AgCdGaTe<sub>3</sub> (Cm, no. 8), (010) face, film thickness 8.9 Å; HSE06; calculated smallest direct gap 2.112 eV
ZrNi<sub>8</sub>Zn<sub>3</sub> (P3m1, no. 156), aluminum-on-zinc substitution (AlZn) (next to 12 Ni, 1 Zn and 3 Zr), 1 of 9 replaced; r2SCAN; substitution energy -0.76 eV
ZrNbMoN<sub>3</sub> (P-3m1, no. 164), tin-on-molybdenum substitution (SnMo), 1 of 8 replaced; v2-sregTM; density of states within about 0.4 eV of the Fermi level 0.395 states/eV per atom
Pb2Sn4S3Se3 (P-3m1); PBEsol; lowest optical phonon at the zone centre (negative if imaginary) 31.87 cm⁻¹
BaSr<sub>4</sub>Ca (Amm2, no. 38); PET-OMAD-S (machine-learned potential); shear modulus (Hill average) 6.00 GPa; Young's modulus (Hill average) 15.35 GPa; highest zone-centre vibration of the computed cell 108.5 cm⁻¹; energy of mixing from Ba5Ca and Sr5Ca in the P-62m structure 4.251 meV/atom; Poisson's ratio (Hill average) 0.279; longitudinal speed of sound in a polycrystal 2.617 km/s
MgV<sub>2</sub>Rh<sub>3</sub> (P4/mmm, no. 123), (101) face, film thickness 10.9 Å; r2SCAN+rVV10; surface energy 2.37 J/m2
CaMg<sub>5</sub>Ag<sub>2</sub> (Immm, no. 71); PBEsol (remark: without LO-TO splitting); highest zone-center phonon frequency 271 cm-1
WMoCr, (100) film, about 9 Å thick (on the ordered crystal's own axes), with Mn for the outermost Cr; r2SCAN; density of states within about 0.2 eV of the Fermi level 0.719 states/eV per atom; spin polarisation near the Fermi level -17.01 %; largest spin moment on one atom 3.368 μB